Task: estimate the vdW-DF2 result for C₄₆H₂₆Br₆N₈O₁₂ in P-1 (P = 2 GPa) (remark: doubtful).
Answer: hole effective mass mh* harmonically averaged over directions 4.978 m_e

Q: What does r2SCAN give for ordered Hg₀.₂₅Zn₀.₇₅S₀.₂₅Se₀.₇₅ in Cm (+2.4% equibiaxial strain in (001))?
A: The hole effective mass mh* harmonically averaged over directions is 0.264 m_e, the total energy per atom referenced to zero strain is 6.940 meV/atom and the ⟨σ∥⟩ (tension positive) is 2.007 GPa.

Q: What does PBEsol give for pseudobrookite Sc₂TiO₅ (+1.6% equibiaxial strain in (001)) (remark: doubtful)?
A: The hole effective mass mh* harmonically averaged over directions is 1.425 m_e.

Q: What does r²SCAN+D3(BJ) give for C₁₀H₁₀I₄N₂Pt in C2/m (remark: doubtful)?
A: The hole effective mass mh* harmonically averaged over directions is 1.566 m_e.

Task: estimate the rSCAN result for Ag3 Al1 Ga2 S6 in P31c.
Answer: hole effective mass mh* harmonically averaged over directions 0.612 m_e

Q: What does r2SCAN give for WMoO6 in R3m (-1.5% biaxial strain in the (0001) plane, other dimensions held) (remark: doubtful)?
A: The hole effective mass mh* harmonically averaged over directions is 1.622 m_e.

Q: What does r2SCAN give for Ge1 Pd2 S6 in C2/m?
A: The hole effective mass mh* harmonically averaged over directions is 1.113 m_e.

Task: estimate the r²SCAN+D3(BJ) result for CClN in I4mm (remark: doubtful).
Answer: hole effective mass mh* harmonically averaged over directions 1.678 m_e

Task: estimate the LDA result for F2 O6 P2 Si1 in P-3 ((0001)-plane biaxial strain: +1.5%, cell clamped out of plane) (remark: doubtful).
Answer: hole effective mass mh* harmonically averaged over directions 2.658 m_e

Q: What does WC give for ordered MgCu₂Si₀.₅Ge₀.₅S₃Se in Cm (P = 10 GPa)?
A: The hole effective mass mh* harmonically averaged over directions is 0.516 m_e.

Q: What does PBEsol give for 2H-BaNiO3 in P63/mmc (-1% biaxial strain in the (0001) plane)?
A: The hole effective mass mh* harmonically averaged over directions is 1.875 m_e, the total energy per atom referenced to zero strain is 2.156 meV/atom and the ⟨σ∥⟩ (tension positive) is -2.358 GPa.

Task: estimate the r2SCAN result for As1 Au1 O6 Sr2 in C2/m.
Answer: hole effective mass mh* harmonically averaged over directions 2.911 m_e

Task: estimate the GLLB-SC result for wurtzite ZnTe in P63mc (+1% uniaxial strain along [11-20]).
Answer: hole effective mass mh* harmonically averaged over directions 0.285 m_e
Experiment gives unstrained ZnTe (zincblende, F-43m) a hole mass of 0.65 m_e (300 K).

Task: estimate the r2SCAN result for LiIn3Sb2Te2 in P-4m2.
Answer: hole effective mass mh* harmonically averaged over directions 0.165 m_e

Task: estimate the LDA result for C4H4GaI3N2 in P-1 (-0.8% biaxial strain in the (001) plane) (remark: doubtful).
Answer: hole effective mass mh* harmonically averaged over directions 1.929 m_e

Q: What does mTASK give for Ag2 Ge1 O4 Pb1 in I222 (P = 8 GPa)?
A: The hole effective mass mh* harmonically averaged over directions is 0.871 m_e.